crystal  space group  theory  remark  ΔH_mix relative to KHfCl3 (P63/mmc) and KHfBr3 (P63/mmc) [meV/atom]
ordered KHfBr0.5Cl2.5  Amm2  GGA-PBEsol  doubtful: the cell and its end members may not have kept one structure  -0.273